[r2SCAN meta-GGA] MgTaVO6 in P4_2nm, tetragonal: slope of Eg versus pressure = 9.3 meV/GPa, computed dE_g/d ln V = -1.80 eV, computed volume deformation potential of the minimum direct band gap = -2.32 eV, bulk modulus (K) = 193 GPa
[r2SCAN+rVV10] C12H12CdO6 in C2/c, monoclinic: slope of Eg versus pressure = -82.1 meV/GPa, computed dE_g/d ln V = 1.29 eV, computed volume deformation potential of the minimum direct band gap = 1.36 eV, bulk modulus (K) = 15.7 GPa
[r2SCAN meta-GGA] BaCaTaN3 in Cmcm: slope of Eg versus pressure = 6.6 meV/GPa, computed dE_g/d ln V = -0.76 eV, computed volume deformation potential of the minimum direct band gap = 0.66 eV, bulk modulus (K) = 114 GPa
[r2SCAN+U] K2Fe2(SO4)3 in P2_12_12_1, orthorhombic: slope of Eg versus pressure = -102 meV/GPa, computed dE_g/d ln V = 5.14 eV, computed volume deformation potential of the minimum direct band gap = 5.17 eV, d ln μ/d ln V of the magnetic moment μ = 0.02, bulk modulus (K) = 50.4 GPa
[r2SCAN+rVV10] Al3(PO4)2F3·7H2O in P-1: slope of Eg versus pressure = 115 meV/GPa, computed dE_g/d ln V = -6.32 eV, computed volume deformation potential of the minimum direct band gap = -6.42 eV, bulk modulus (K) = 54.8 GPa
[r2SCAN meta-GGA] lithium chromate in R-3, rhombohedral: slope of Eg versus pressure = 5.6 meV/GPa, computed dE_g/d ln V = -0.28 eV, computed volume deformation potential of the minimum direct band gap = -0.34 eV, bulk modulus (K) = 50.2 GPa
[r2SCAN meta-GGA] GaSnO(BO3) in Pnma: slope of Eg versus pressure = -65.8 meV/GPa, computed dE_g/d ln V = 5.44 eV, computed volume deformation potential of the minimum direct band gap = 6.24 eV, bulk modulus (K) = 82.6 GPa
[r2SCAN meta-GGA] BiCuMo2O8 in P1, triclinic: slope of Eg versus pressure = -34.0 meV/GPa, computed dE_g/d ln V = 2.57 eV, computed volume deformation potential of the minimum direct band gap = 1.57 eV, bulk modulus (K) = 75.4 GPa
[r2SCAN meta-GGA] LiYCr2O8 in I-4m2: slope of Eg versus pressure = -10.9 meV/GPa, computed dE_g/d ln V = 0.91 eV, computed volume deformation potential of the minimum direct band gap = 0.91 eV, bulk modulus (K) = 83.9 GPa
[r2SCAN+rVV10] CoVS3 in P2_1/m, monoclinic: slope of Eg versus pressure = -12.9 meV/GPa, computed dE_g/d ln V = 1.00 eV, computed volume deformation potential of the minimum direct band gap = 1.15 eV, d ln μ/d ln V of the magnetic moment μ = 1.72, bulk modulus (K) = 77.4 GPa
[r2SCAN+rVV10] Rb4Fe2S5 in P-1, triclinic: slope of Eg versus pressure = -42.8 meV/GPa, computed dE_g/d ln V = 0.81 eV, computed volume deformation potential of the minimum direct band gap = 0.83 eV, d ln μ/d ln V of the magnetic moment μ = 0.12, bulk modulus (K) = 18.9 GPa
[r2SCAN meta-GGA] SrVO2(PO4) in P2_1/c, monoclinic: slope of Eg versus pressure = 12.9 meV/GPa, computed dE_g/d ln V = -1.02 eV, computed volume deformation potential of the minimum direct band gap = -1.34 eV, bulk modulus (K) = 79.2 GPa
[r2SCAN+U+rVV10] Li5CrI8 in Cmmm, orthorhombic: slope of Eg versus pressure = -50.6 meV/GPa, computed dE_g/d ln V = 0.97 eV, computed volume deformation potential of the minimum direct band gap = 0.58 eV, d ln μ/d ln V of the magnetic moment μ = 0.12, bulk modulus (K) = 19.2 GPa
[r2SCAN meta-GGA] Ba4Ti3O10 in Fmm2, orthorhombic: slope of Eg versus pressure = -57.1 meV/GPa, computed dE_g/d ln V = 5.85 eV, computed volume deformation potential of the minimum direct band gap = 8.16 eV, bulk modulus (K) = 103 GPa
[r2SCAN+rVV10] C11H9F2NO2 in P-1, triclinic: slope of Eg versus pressure = -77.4 meV/GPa, computed dE_g/d ln V = 0.93 eV, computed volume deformation potential of the minimum direct band gap = 1.32 eV, bulk modulus (K) = 12.0 GPa
[r2SCAN+rVV10] LaCeH2Br4 in P-6m2, hexagonal: slope of Eg versus pressure = -6.8 meV/GPa, computed dE_g/d ln V = 0.15 eV, computed volume deformation potential of the minimum direct band gap = 0.15 eV, d ln μ/d ln V of the magnetic moment μ = 0.03, bulk modulus (K) = 21.7 GPa